Simulation summary

amorphous InGaZnO4 of low density (5.24 g/cm³), In atom (with a share of the trapped electrons; neighbours O at 2.13, 2.19, 2.21 and 2.29 Å; nearest metal In at 2.81 Å; 1.84 Å from the defect) at an O vacancy (charge 0; the missing O was bonded to 2 In and 1 Ga; nearest metals In at 1.7 Å, In at 1.8 Å, Ga at 2.2 Å, Ga at 2.9 Å and In at 3.4 Å)
functional: HSE06 on r2SCAN geometries
remark: such values missed their lab check, which had only other elements; a learned potential made the glass; the sign means little, as η is near 1
quadrupole coupling constant C_Q of ¹¹⁵In: -315 MHz
ηQ: 1